Simulation summary

According to r²SCAN, an extra K atom in amorphous TaC (relaxed from the largest voids, mean over sites) (remark: a learned potential made the glass) has a Bader charge of K (at rest) of 0.63 e, a Bader volume of K (at rest) of 14.1 Å³, a magnetic moment of K (at rest) of 0 μB and a distance from K to its nearest atom (at rest) of 2.55 Å.
At the r2SCAN+rVV10 level, tetragonal (P42/nmc) Hf0.5Zr0.5O2 co-doped with 6.25 at.% Sr and 12.5 at.% Ta (cation basis) (fully relaxed, single Hf13Zr13Ta4Sr2O64 SQS) (remark: the tetragonal cell is distorted, and is tetragonal only on average) shows a density of 8.363 g/cm³ and an effective polar phonon frequency of 265 cm-1.
At the PBEsol on HSE06 geometries level, interstitial Rh in 4H-SiC [P63mc] (4H polytype, charge 0, spin 1/2, about C1 symmetry, nucleus: Rh with 4 C at 1.96 to 2.21 Å and 6 Si at 2.14 to 2.57 Å, part of the defect, 1.96 Å from the atom with the most spin) shows a net spin on the atom (in its Voronoi cell) of 0.212 electrons.
According to r2SCAN on HSE06 geometries, a F–Al defect pair (F_i–Al_Zr) in monoclinic ZrO2 [P21/c, #14] (charge -1, spin 1/2, about C1 symmetry, nucleus: Zr with 8 O at 2.05 to 2.36 Å, 2.23 Å from the atom with the most spin) (remark: this charge is never the stable one; the isotropic part lacks core polarization; in a test radical the isotropic part was over 25% off the all-electron value) has an axial ⁹¹Zr hyperfine coupling b (A∥ = a + 2b) of 0.41 MHz.
According to r²SCAN, an In atom (bonded to 6 O; 3.87 Å from the defect) at interstitial H (charge -1; as H on metal; nearest metals In at 2.0 Å, In at 2.0 Å, Zn at 2.6 Å, Zn at 3.0 Å and Ga at 3.2 Å) in amorphous indium gallium zinc oxide with an atomic ratio of In:Ga:Zn = 5:1:3 (remark: not checked against measurements; a learned potential made the glass; usually not the lowest form at this charge; without the cell's charged background, about 0.2 eV higher per unit of positive charge; with the core hole its sign may differ) has an initial-state In 1s binding-energy shift (relative to its element's mean in the defect-free film) of 0.07 eV and an initial-state In 1s binding-energy shift (relative to the same atom without the defect) of -0.06 eV.
According to harmonic transition-state theory on RPBE//rev-vdW-DF2, the reaction SiH3N(CH3)2* → SiH2N(CH3)2* + H* on Si-terminated TaSi2(10-12) precovered with 7.9 CH3 per nm² (surface cell area 1.53 nm²) (remark: the layer has a lower arrangement that the search missed; the surface itself rearranges; may be too fast, as any rise to the separated fragments isn't counted) has a log10 of the reaction probability per collision from the gas (300 °C, if the layer doesn't block it) of -27.8.
According to rev-vdW-DF2, the reaction Al(Me-amd)(CH3)* → Al(Me-amd)* + CH3* on Al-terminated NiAl(100) (Me-amd: N,N'-dimethylacetamidinate) (remark: this method puts whole depositions too far uphill) has a reaction energy (each species adsorbed separately) of -0.03 eV.
At the LAK on r2SCAN geometries level, a Ga atom (bonded to 4 O; 3.06 Å from the defect) at interstitial H (charge -1; as a hydroxyl; nearest metals Zn at 2.3 Å, Ga at 2.4 Å, Zn at 2.9 Å, Ga at 2.9 Å and Ga at 3.1 Å) in amorphous Ga-Zn-O with Ga:Zn = 2:1 (remark: such values missed their lab check; a learned potential made the glass; metals trap two of the electrons; includes a lasting rearrangement of the glass) shows a quadrupole coupling C_Q of ⁷¹Ga of 19.8 MHz.